Computed values

Task: estimate the r²SCAN+rVV10 result for yttrium cobalt nickel germanide (Y₂CoNi₄Ge₃) (P4̄m2).
Answer: electronic density of states near the Fermi level (within about 0.4 eV) 0.603 states/eV per atom, near-E_F spin polarization -18.29 % and maximum spin magnetic moment on a single atom 1.986 Bohr magnetons

Q: What does DFT (PBEsol) give for a neutral Sb-on-Sc antisite (site 1 of 2) in a sheet of Sc2Bi2Sb2Te9 (30-atom cell, from the pure elements)?
A: The E_f is 2.78 eV.

Q: What does DFT (PBEsol) give for the Ba-Sr-Ca compound Ba₇Sr₄Ca (P3̄m1)?
A: The wavenumber of the lowest-lying optical phonon at the Brillouin zone centre (negative if imaginary) is 24.61 cm-1.

Task: estimate the DFT (PBEsol) result for the (101̄0) facet of Sc-Rh-Zn-Sn compound Sc₂Rh₄ZnSn (R3̄m) (d_slab = 6.4 Å).
Answer: work function 4.01 eV

Q: What does hybrid DFT (HSE06) give for a neutral Geᵢ center in SnGeSeTe (P3m1) (pure-element reservoirs, 48-atom supercell) (remark: doubtful: it includes the strain energy of another functional's geometry)?
A: The E_f is 2.61 eV.

Task: estimate the DFT (PBEsol) result for mercury zinc telluride (HgZnTe₂) (I4̄2d) (remark: doubtful: the gap is so narrow that the bands may be crossed or inverted).
Answer: calculated band gap E_g 0.14 eV

Q: What does DFT (r2SCAN) give for cadmium mercury sulfide (CdHg₄S₅) (Cm)?
A: The E_f is -0.35 eV atom⁻¹.

Task: estimate the MVS result for a neutral Vac_As center (site 1 of 5) in GaAl₆P₂As₅ (Imm2) (28-atom supercell).
Answer: calculated largest E_g near the Fermi energy 1.058 eV and calculated energy gap between occupied and unoccupied states 0.000 eV

Q: What does LDA (VWN) give for InSbTe3 (P2/m)?
A: The electronic density of states near the Fermi level (within about 0.4 eV) is 0.403 states/eV per atom.

Task: estimate the DFT (PBEsol) result for a neutral Vac_Se center in NpOSe (P4/nmm) (24-atom supercell) (remark: doubtful).
Answer: electronic density of states near the Fermi level (within about 0.4 eV) 1.776 states/eV per atom and near-E_F spin polarization 99.74 %

Q: What does r²SCAN0 give for AgSeF₅ (Cc)?
A: The calculated largest E_g near the Fermi energy is 6.724 eV and the calculated energy gap between occupied and unoccupied states is 6.724 eV.

Task: estimate the r²SCAN+D3(BJ) result for the Mg-In-Sn compound Mg₉In₂Sn (P4/mmm).
Answer: electronic density of states near the Fermi level (within about 0.4 eV) 0.371 states/eV per atom